| formula | space group | method | formation enthalpy [eV/atom] |
|---|---|---|---|
| C4 Hf1 Ta5 | C2/m | r2SCAN | -0.68 |
| Nb3 Sb2 Ti3 | Pmm2 | r2SCAN | -0.38 |
| Ag6 Sc1 Si2 | P4/mmm | r2SCAN | -0.11 |
| Ga1 Mn1 S4 Sc1 | Pnma | r2SCAN | -1.39 |